Computed values

Within DD-r2SCANH, yavapaiite-type SrGeP₂O₈ (C2/m) (+1.2% biaxial strain in the (001) plane) is found to have a calculated minimum direct band gap of 8.636 eV and a median of the energy distribution of optical transitions of 16.78 eV.

tetragonal HfIrFeB₂ (I4̄m2) was studied in BLYP, where its density of states within about 0.2 eV of the Fermi energy equals 0.594 states/eV per atom.

orthorhombic TaNbMn (Imma) was studied in DFT-PBEsol, where its net spin moment equals 0.21 μ_B/atom.

B1 indium phosphide was studied in MACE-MPA-0 (machine-learned potential), where its longitudinal sound speed in the polycrystalline material equals 4.763 km/s, its transverse wave speed cT in a polycrystalline solid equals 2.526 km/s and its Debye temperature derived from elastic moduli equals 304.2 K. In the lab, InP (F-43m) shows a transverse speed of sound of 3.08 km/s. In the lab, InP (zincblende, F-43m) shows a longitudinal speed of sound of 5.13 km/s (300 K) and a Debye temperature of 321 K (0 K).

Within r2SCAN+rVV10, hexagonal TiMoInC (P6₃mc) is found to have a density of states within about 0.2 eV of the Fermi energy of 0.393 states/eV per atom.

Within DFT-r2SCAN, tetragonal neptunium diarsenide (NpAs₂) (P4/nmm) is found to have a density of states within about 0.2 eV of the Fermi energy of 0.483 states/eV per atom, a spin polarization ratio near the Fermi energy of 39.75 % and a highest spin moment of any atom of 3.181 μB. Experiment gives it an ordered moment of 1.45 μB (ZrSiS type, for Np).

1T-PdSe2 (P-3m1) was studied in DFT-PBEsol, where its E_f equals -0.33 eV atom⁻¹.

Within TM, tetragonal Ti₂VSn (P4₂/mmc) is found to have a calculated energy band gap of 0.00 eV.

YNi3B2 (P6/mmm) was studied in DFT-r2SCAN, where its mass per unit volume equals 7.189 g/cm³, its average nearest-neighbor distance equals 2.238 Å, its cell parameter a equals 4.956 Å, its c-axis length equals 3.112 Å and its avg. NN distance at the Ni site (4 neighbors) equals 2.114 Å.

Within DFT-r2SCAN, monoclinic CuCrTe₂ (Cm) (remark: not the ground state) is found to have a net spin moment of 0.00 μ_B/atom.

trigonal Cd₂MgSSe₂ (P3̄m1) was studied in DFT (LDA), where its cell volume per atom equals 20.0 Å³ per atom.

In3Al2As2Sb3 (Cm) (+2% biaxial strain in the (001) plane) was studied in DFT-HSE06, where its longest center-to-vertex distance in the As coordination polyhedron equals 2.688 Å and its strain perpendicular to the (001) plane equals -1.655 %.

triclinic C₄H₆N₄O₃S₂ (P1̄) (at 2 GPa) was studied in N12, where its calculated minimum direct band gap equals 3.376 eV.

Nb2BiN6 (C2/m) was studied in DFT-PBEsol, where its cell volume per atom equals 13.6 Å³ per atom.

rhombohedral nickel titanate (NiTiO₃) (R32) (-4.5% biaxial strain in the (0001) plane) was studied in SevenNet-l3i5 (machine-learned potential) (remark: not the ground state), where its elastic strain energy equals 40.02 meV/atom and its mean in-plane stress (negative in compression) equals -14.45 GPa.

Within vdW-DF-cx, monoclinic FeGaO₄ (P2₁/c) (remark: not the ground state) is found to have a density of states within about 0.4 eV of the Fermi energy of 0.382 states/eV per atom, a spin polarization ratio near the Fermi energy of -0.77 % and a highest spin moment of any atom of 2.083 μB.

Within DFT-r2SCAN, tetragonal Au₄S₃ (I4₁/amd) (on the lattice of Cu4S3) is found to have a density of states within about 0.4 eV of the Fermi energy of 0.392 states/eV per atom.

Within WC, tetragonal CaLaMg (I4mm) is found to have a density of states within about 0.2 eV of the Fermi energy of 1.120 states/eV per atom and an average Fermi velocity of 2.459 10⁵ m/s.

hexagonal RbYbS₂ (P6₃/mmc) was studied in SCAN+rVV10 (remark: 4f levels left out), where its hole conductivity effective mass (directional harmonic mean) equals 0.643 m₀.

Within HSEsol, Pd3Se2 (R32) is found to have a B0 of 109 GPa.

Within DFT-PBEsol, NbV2C (Cmcm) (remark: doubtful: two programs disagree under PBEsol) is found to have a 589 nm reflectivity of 51.57 % and an imaginary refractive index (589 nm) of 2.864.

stannite Cu2HgSnSe4 (I-42m) (-1% biaxial strain in the (001) plane) was studied in PET-OMat-S (machine-learned potential), where its elastic strain energy equals 0.764 meV/atom and its mean in-plane stress (negative in compression) equals -0.510 GPa.

tetragonal SrCuSe₂ (P4/mmm) was studied in DFT-PBEsol (remark: without LO-TO splitting), where its ω_max(Γ) equals 227 1/cm.

Cd3Zn5S6Te2 (P3m1) was studied in vdW-DF2, where its hole conductivity effective mass (directional harmonic mean) equals 0.282 m₀.

Within DFT-r2SCAN, tetragonal ZrCd₂ (I4₁/amd) (-1.5% biaxial strain in the (001) plane) is found to have a density of states within about 0.4 eV of the Fermi energy of 0.847 states/eV per atom, an elastic strain energy of 3.136 meV/atom and a mean in-plane stress (negative in compression) of -1.415 GPa.

tetragonal URhGa₅ (P4/mmm) (+2.4% uniaxial strain along [100], other dimensions held) was studied in DFT-HSE06, where its calculated energy band gap equals 0.00 eV.

tetragonal Mo₂FePt₉ (P4/mmm) was studied in DFT-PBEsol (remark: doubtful), where its calculated energy band gap equals 0.00 eV.

hexagonal Ba₂CoNiSb₂ (P6̄m2) was studied in rev-vdW-DF2, where its net spin moment equals 0.23 μ_B/atom.

cubic Ti₂Ni₆B (Fm3̄m) was studied in DFT-r2SCAN, where its density of states within about 0.2 eV of the Fermi energy equals 1.347 states/eV per atom.

Within DFT-HSE06, tetragonal Ta₂Co₂Ag (P4/mbm) is found to have a calculated energy band gap of 0.00 eV.

hexagonal Hf₃Pt₂CoAl₃ (P6̄2m) was studied in SevenNet-l3i5 (machine-learned potential), where its cell volume per atom equals 17.1 Å³ per atom.

Within DFT-PBEsol, monoclinic Ti₃Co₂PtSi₃ (Cm) is found to have a cell volume per atom of 14.5 Å³ per atom.